Q: What does optB88-vdW//rev-vdW-DF2 give for the reaction CH3CH2OH* → CH2CH2OH* + H* on Rh(111) precovered with 1.3 hfac per nm² (1.57 nm² cell, hfac: hexafluoroacetylacetonate) (remark: the same calculation in rev-vdW-DF2 missed its lab check on clean surfaces' barriers; the clean surface's cell may differ in width)?
A: The ΔE_TS relative to the clean surface (gas-phase reference for both) is -0.47 eV.